Calculated properties

1. thermal ALD of Ir on Ir(111) from Ir(EtCp)(chd), then chd, doses: 10 Pa for 2 s then 100 Pa for 10 s, with 5 s purges, chd: 1,3-cyclohexadiene: a mean-field microkinetic model on r²SCAN+rVV10//rev-vdW-DF2 (worse than guessing on published processes) (remark: this model missed its lab check; the model has no sink for the precursor's carbon, so any that stays limits growth; no growth of Ir; that may be false, as this functional puts deposition too far uphill) net Ir atom uptake per ALD cycle at 100 °C 0.014 atoms/nm², net Ir atom uptake per ALD cycle at 200 °C 0.00 atoms/nm²